DFT results

cubic MgPtIn2 (#225); r2SCAN meta-GGA; photon-energy span of the optically clear window above the lowest-lying plasmon mode: 1.00 eV; width of the spectral range with hyperbolic behavior: 0.00 eV; CIELAB chroma: 2; L*: 85; CIELAB red–green component: -1; b*: 2